Q: What does PBE+D3(BJ) give for a 2D slab of MoVS$_{4}$ (Pmma, No. 51) (2-layer stack)?
A: The density of states within about 0.2 eV of the Fermi energy is 0.542 states/eV per atom.

Q: What does PBE give for a slab cut parallel to the (010) plane of TiSi (ca. 10 Å thick)?
A: The density of states within about 0.2 eV of the Fermi energy is 0.691 states/eV per atom.